Calculated properties

formula  space group  system  theory  remark  result  experiment
Hf3TiC4  Pm-3m  -  r2SCAN+DMFT at 600 K with a fixed double counting, paramagnetic  -  DMFT bandgap Eg in the PM phase 0.0 eV; mass enhancement m*/m from DFT+DMFT 1.02; Sommerfeld coefficient γ per formula unit from DMFT 2.2 mJ/(mol K²); largest DMFT instantaneous local moment m_inst along the spin quantisation axis 1.46 Bohr magnetons; largest long-lived local moment along one axis in paramagnetic DMFT 0.00 Bohr magnetons  -
FeN  F-43m  double counting: fixed, bands: pbesol, kelvin: 600  PBEsol+DMFT at 600 K with a fixed double counting, paramagnetic  -  DMFT bandgap Eg in the PM phase 0.0 eV; largest long-lived local moment along one axis in paramagnetic DMFT 0.89 Bohr magnetons; largest DMFT instantaneous local moment m_inst along the spin quantisation axis 2.134 Bohr magnetons  -
ErFeIr  Imma  -  r2SCAN+DMFT at 600 K with a fixed double counting, paramagnetic  4f levels left out; 4f moments left out  DMFT bandgap Eg in the PM phase 0.0 eV; largest DMFT instantaneous local moment m_inst along the spin quantisation axis 2.29 Bohr magnetons; largest long-lived local moment along one axis in paramagnetic DMFT 1.70 Bohr magnetons  -
Fe14AlGe  #65  -  PBEsol+DMFT at 600 K with a fixed double counting, paramagnetic  -  DMFT bandgap Eg in the PM phase 0.0 eV; largest DMFT instantaneous local moment m_inst along the spin quantisation axis 2.54 Bohr magnetons; largest long-lived local moment along one axis in paramagnetic DMFT 2.19 Bohr magnetons  -
Co4GaSn3  #146  -  r2SCAN+DMFT at 600 K with a fixed double counting, paramagnetic  -  DMFT bandgap Eg in the PM phase 0.0 eV; largest DMFT instantaneous local moment m_inst along the spin quantisation axis 1.39 Bohr magnetons; largest long-lived local moment along one axis in paramagnetic DMFT 0.32 Bohr magnetons  -
Co4GaGe3  #146  -  r2SCAN+DMFT at 600 K with a fixed double counting, paramagnetic  -  DMFT bandgap Eg in the PM phase 0.0 eV; largest DMFT instantaneous local moment m_inst along the spin quantisation axis 1.38 Bohr magnetons; largest long-lived local moment along one axis in paramagnetic DMFT 0.26 Bohr magnetons  -
HoMgNi2As2  #194  -  r2SCAN+DMFT at 600 K with a fixed double counting, paramagnetic  4f levels left out; 4f moments left out  DMFT bandgap Eg in the PM phase 0.0 eV; mass enhancement m*/m from DFT+DMFT 1.20; Sommerfeld coefficient γ per formula unit from DMFT 7.2 mJ/(mol K²); largest DMFT instantaneous local moment m_inst along the spin quantisation axis 0.93 Bohr magnetons; largest long-lived local moment along one axis in paramagnetic DMFT 0.10 Bohr magnetons  -
D03 triiron silicide  -  -  PBEsol+DMFT at 600 K with a fixed double counting, paramagnetic  -  DMFT bandgap Eg in the PM phase 0.0 eV; largest DMFT instantaneous local moment m_inst along the spin quantisation axis 2.62 Bohr magnetons; largest long-lived local moment along one axis in paramagnetic DMFT 2.36 Bohr magnetons  band gap 0 eV (metallic, no gap)